{"compound": "ordered Cd0.4Hg0.2Zn0.4Se", "space_group": "R3m, #160", "system": "(11-20)-oriented surface, 4.2-Å-thick slab", "method": "HSE06 hybrid DFT", "surface energy [J/m²]": 0.2}
{"compound": "Al2Pt2Ba", "space_group": "I4/mmm, #139", "system": "(100)-oriented surface, 8.5-Å-thick slab", "method": "r2SCAN meta-GGA", "surface energy [J/m²]": 1.1}
{"compound": "YbNiAl", "space_group": "P-62m", "system": "(10-10) surface, 22.8 Å film", "method": "SevenNet-0 (machine-learned potential)", "surface energy [J/m²]": 0.9}
{"compound": "SnV8", "space_group": "I4/mmm, #139", "system": "(101)-oriented surface, 5.8-Å-thick slab", "method": "r2SCAN+SOC", "remark": "doubtful: it includes the strain energy of another functional's geometry", "surface energy [J/m²]": 2.4}
{"compound": "CdCaBaAs2", "space_group": "Cmc21, #36", "system": "(110)-oriented surface, 8.6-Å-thick slab", "method": "HSE06 hybrid DFT", "surface energy [J/m²]": 0.8}
{"compound": "LaLuO3", "space_group": "P3m1", "system": "(11-20) surface, 7.5 Å film", "method": "AM05", "surface energy [J/m²]": 1.1}
{"compound": "CuAg9", "space_group": "Pmmm, #47", "system": "(110)-oriented surface, 6.9-Å-thick slab", "method": "HSE12s", "remark": "doubtful: it includes the strain energy of another functional's geometry", "surface energy [J/m²]": 0.7}
{"compound": "Ag3Zr2", "space_group": "P4/nmm, #129", "system": "(100)-oriented surface, 7.0-Å-thick slab", "method": "HSE06 hybrid DFT", "remark": "doubtful: it includes the strain energy of another functional's geometry", "surface energy [J/m²]": 1.7}
{"compound": "Ga4Ti2Sc", "space_group": "I4/mmm, #139", "system": "(101)-oriented surface, 16.6-Å-thick slab", "method": "DFT (PBEsol)", "surface energy [J/m²]": 1.6}
{"compound": "Al3Ag", "space_group": "Pmmn, #59", "system": "(010)-oriented surface, 4.0-Å-thick slab", "method": "optB88-vdW", "remark": "doubtful: it includes the strain energy of another functional's geometry", "surface energy [J/m²]": 1.1}
{"compound": "InPd2SrSi", "space_group": "P4/nmm, #129", "system": "(100)-oriented surface, 8.7-Å-thick slab", "method": "HSE06 hybrid DFT", "remark": "doubtful: it includes the strain energy of another functional's geometry", "surface energy [J/m²]": 0.9}
{"compound": "NiCrSrP2", "space_group": "I-4m2, #119", "system": "(100)-oriented surface, 3.8-Å-thick slab", "method": "HSE06 hybrid DFT", "remark": "doubtful: it includes the strain energy of another functional's geometry", "surface energy [J/m²]": 0.6}
{"compound": "W2NbGe2Si4", "space_group": "I4mm, #107", "system": "(110)-oriented surface, 4.6-Å-thick slab", "method": "HSE06 hybrid DFT", "remark": "doubtful: it includes the strain energy of another functional's geometry", "surface energy [J/m²]": 2.2}
{"compound": "PdCo3", "space_group": "P63/mmc, #194", "system": "(10-10)-oriented surface, 8.9-Å-thick slab", "method": "MACE-MPA-0 (machine-learned potential)", "surface energy [J/m²]": 1.8}
{"compound": "YB2C", "space_group": "Pbam, #55", "system": "(100)-oriented surface, 6.7-Å-thick slab", "method": "HSE06 hybrid DFT", "remark": "doubtful: it includes the strain energy of another functional's geometry", "surface energy [J/m²]": 2.5}
{"compound": "Hf3Pd5", "space_group": "P4/mmm", "system": "(110) surface, 4.8 Å film", "method": "HSE06 hybrid DFT", "remark": "doubtful: it includes the strain energy of another functional's geometry", "surface energy [J/m²]": 1.6}
{"compound": "ReCr2O6", "space_group": "P42/mnm", "system": "(001) surface, 9.0 Å film", "method": "r2SCAN meta-GGA", "surface energy [J/m²]": 1.8}
{"compound": "L21 InCu2Y", "system": "(110)-oriented surface, 6.9-Å-thick slab", "method": "PET-OMat-S (machine-learned potential)", "surface energy [J/m²]": 1.1}
{"compound": "CuPd2Mg", "space_group": "Fm-3m, #225", "system": "(110)-oriented surface, 6.4-Å-thick slab", "method": "EAM (force field)", "surface energy [J/m²]": 1.0}
{"compound": "In3Pd2Sr2", "space_group": "C2/m, #12", "system": "(001)-oriented surface, 13.9-Å-thick slab", "method": "r2SCAN meta-GGA", "surface energy [J/m²]": 0.9}
{"compound": "AlAg7", "space_group": "I4/mmm, #139", "system": "(100)-oriented surface, 10.1-Å-thick slab", "method": "HSEsol", "remark": "doubtful: it includes the strain energy of another functional's geometry", "surface energy [J/m²]": 1.1}
{"compound": "Ni5Pt4", "space_group": "I4/mmm, #139", "system": "(100)-oriented surface, 7.8-Å-thick slab", "method": "DFT (PBEsol)", "surface energy [J/m²]": 2.5}
{"compound": "Ir5Sc4Y", "space_group": "P4/mmm, #123", "system": "(101)-oriented surface, 9.5-Å-thick slab", "method": "HSE06 hybrid DFT", "remark": "doubtful: it includes the strain energy of another functional's geometry", "surface energy [J/m²]": 2.4}
{"compound": "TiZr2O6", "space_group": "P42/mnm, #136", "system": "(001)-oriented surface, 14.1-Å-thick slab", "method": "rigid-ion Morse (force field)", "surface energy [J/m²]": 3.2}
{"compound": "RuBaP", "space_group": "P4/nmm, #129", "system": "(100)-oriented surface, 4.0-Å-thick slab", "method": "PET-MAD-S 1.6 (machine-learned potential)", "surface energy [J/m²]": 1.0}
{"compound": "Hf2Sb", "space_group": "I4/mmm, #139", "system": "(001)-oriented surface, 4.7-Å-thick slab", "method": "HSE06 hybrid DFT", "remark": "doubtful: it includes the strain energy of another functional's geometry", "surface energy [J/m²]": 2.4}
{"compound": "SnRuMn2", "space_group": "F-43m, #216", "system": "(110)-oriented surface, 4.3-Å-thick slab", "method": "r2SCAN meta-GGA", "remark": "doubtful: it includes the strain energy of another functional's geometry", "surface energy [J/m²]": 1.0}
{"compound": "HfTa3C2As2", "space_group": "P3m1", "system": "(11-20) surface, 5.0 Å film", "method": "r2SCAN+SOC", "remark": "doubtful: it includes the strain energy of another functional's geometry", "surface energy [J/m²]": 2.3}
{"compound": "Al6FeGe2", "space_group": "P-62m, #189", "system": "(10-10)-oriented surface, 11.7-Å-thick slab", "method": "HSE12", "remark": "doubtful: it includes the strain energy of another functional's geometry", "surface energy [J/m²]": 0.7}
{"compound": "HgZn2Te3", "space_group": "Imm2", "system": "(010) surface, 6.6 Å film", "method": "DFT-LDA", "surface energy [J/m²]": 0.4}
{"compound": "Pd2NiTe2", "space_group": "Ibam", "system": "(010) surface, 11.3 Å film", "method": "r2SCAN+rVV10", "surface energy [J/m²]": 0.4}
{"compound": "Mg2SrH6", "space_group": "P-31m, #162", "system": "(10-11)-oriented surface, 10.0-Å-thick slab", "method": "DFT (PBEsol)", "surface energy [J/m²]": 0.5}